Computed values

| crystal | space group | case | functional | remark | result |
|---|---|---|---|---|---|
| HfO₂ | No. 29 | Mg_{Hf} defect, charge -1, spin 1/2, about C1 symmetry, nucleus: O with 1 Mg at 2.11 Å and 2 Hf at 2.24 to 2.26 Å, with the most spin | HSE06 hybrid DFT | this charge is never the stable one; the electron may be partly the host's own | isotropic ¹⁷O hyperfine constant A_iso -47.5 MHz; ¹⁷O dipolar hyperfine coupling T (A∥ = a_iso + 2T) -126 MHz; electric quadrupole interaction constant eQV_zz/h of O-17 -14.5 MHz; asymmetry parameter η 0.07; Voronoi atomic spin population ρ 0.851 electrons; atomic s spin population ρ_s (PAW sphere) 0.012 electrons |
| monoclinic ZrO2 | P21/c | Hf on Zr's site next to Si on Zr's site, charge -1, spin 1/2, about C1 symmetry, nucleus: O with 3 Zr at 2.08 to 2.14 Å, 2.84 Å from the atom with the most spin | HSE06 hybrid DFT | - | isotropic ¹⁷O hyperfine constant A_iso -38.8 MHz; ¹⁷O dipolar hyperfine coupling T (A∥ = a_iso + 2T) -3.80 MHz; electric quadrupole interaction constant eQV_zz/h of O-17 0.88 MHz; asymmetry parameter η 0.52; Voronoi atomic spin population ρ 0.046 electrons; atomic s spin population ρ_s (PAW sphere) 0.004 electrons |
| ordered Hf₀.₅Zr₀.₅O₂ | No. 7 | Al_{Zr}-Al_{Hf} complex, polar orthorhombic phase, Hf and Zr in alternate (001) planes, charge -1, spin 1/2, about C1 symmetry, nucleus: O with 2 Zr at 2.00 to 2.10 Å and 1 Hf at 2.03 Å, 2.83 Å from the atom with the most spin | DD-PBE0 on HSE06 geometries | this charge is never the stable one | isotropic ¹⁷O hyperfine constant A_iso -3.16 MHz; ¹⁷O dipolar hyperfine coupling T (A∥ = a_iso + 2T) -3.22 MHz; Voronoi atomic spin population ρ 0.016 electrons |
| MgO | Fm-3m | B on Mg's site next to Na on Mg's site, charge -1, spin 1/2, about Cs symmetry, nucleus: O with 6 Mg at 2.05 to 2.12 Å, 4.2 Å from the atom with the most spin, mean of 2 alike | HSE06 hybrid DFT | - | isotropic ¹⁷O hyperfine constant A_iso -6.95 MHz; ¹⁷O dipolar hyperfine coupling T (A∥ = a_iso + 2T) -0.34 MHz; electric quadrupole interaction constant eQV_zz/h of O-17 -0.26 MHz; asymmetry parameter η 0.42; Voronoi atomic spin population ρ 0.003 electrons; atomic s spin population ρ_s (PAW sphere) 0.001 electrons |
| anatase TiO2 | I41/amd | Al on Ti's site next to F on O's site, charge +1, spin 1/2, about C1 symmetry, nucleus: O with 1 Al at 1.84 Å and 2 Ti at 1.90 to 1.98 Å, 2.65 Å from the atom with the most spin | DD-PBE0 on HSE06 geometries | a lower, rearranged state exists | isotropic ¹⁷O hyperfine constant A_iso -8.69 MHz; ¹⁷O dipolar hyperfine coupling T (A∥ = a_iso + 2T) -8.07 MHz; electric quadrupole interaction constant eQV_zz/h of O-17 -1.11 MHz; Voronoi atomic spin population ρ 0.047 electrons |
| alpha-Al₂O₃ | No. 167 | Mg_{Al}-C_{Al} complex, charge -1, spin 1/2, about C1 symmetry, nucleus: O with 1 C at 1.37 Å, 1 Mg at 2.01 Å and 2 Al at 2.08 to 2.12 Å, 1.37 Å from the atom with the most spin | r2SCAN on HSE06 geometries | in a test radical the isotropic part was over 25% off the all-electron value | isotropic ¹⁷O hyperfine constant A_iso -32.2 MHz; ¹⁷O dipolar hyperfine coupling T (A∥ = a_iso + 2T) -12.3 MHz |
| tetragonal SrTiO₃ | - | Pt_{Ti} defect, charge -1, spin 1/2, about C1 symmetry, nucleus: O with 1 Ti at 1.88 Å, 1 Pt at 2.01 Å and 3 Sr at 2.63 to 2.90 Å, 2.01 Å from the atom with the most spin, mean of 2 alike | PBEsol on HSE06 geometries | some of the distortion may be the host's own | isotropic ¹⁷O hyperfine constant A_iso -12.6 MHz; ¹⁷O dipolar hyperfine coupling T (A∥ = a_iso + 2T) -2.32 MHz; electric quadrupole interaction constant eQV_zz/h of O-17 -5.29 MHz; Voronoi atomic spin population ρ 0.014 electrons |
| β-Ga2O3 | C2/m | Mg on Ga's site next to Zn on Ga's site, charge 0, spin 1, on the Ga site with 4 O at a mean 1.84 Å and the Ga site with 6 O at a mean 2.00 Å, about C1 symmetry, nucleus: O with 3 Ga at 1.87 to 2.00 Å, 3.97 Å from the atom with the most spin | r2SCAN on HSE06 geometries | the ground state is unsure; in a test radical the isotropic part was over 25% off the all-electron value | isotropic ¹⁷O hyperfine constant A_iso -26.5 MHz; ¹⁷O dipolar hyperfine coupling T (A∥ = a_iso + 2T) -19.0 MHz |
| quartz-type GeO₂ | - | Si_{Ge}-F_{O} complex, charge 0, spin 1/2, about C1 symmetry, nucleus: O with 2 Ge at 1.73 to 1.78 Å, 1.78 Å from the atom with the most spin | PBEsol on HSE06 geometries | this charge is never the stable one | isotropic ¹⁷O hyperfine constant A_iso -88.3 MHz; ¹⁷O dipolar hyperfine coupling T (A∥ = a_iso + 2T) -14.3 MHz; electric quadrupole interaction constant eQV_zz/h of O-17 -7.22 MHz; Voronoi atomic spin population ρ 0.095 electrons |